Simulation summary

gaseous Mo(CO)3(PMe3)⁻, doublet, anion of: tricarbonyl(trimethylphosphine)molybdenum / ωB97X-D3(BJ) / widest C–Mo–P angle 176 °